DFT results

formula & method & energy relative to the starting structure [eV] \\
\hline
Si: the Si(001) surface with 2 Sn and 1 H added, structure 2405d4 & PBEsol & -0.04 \\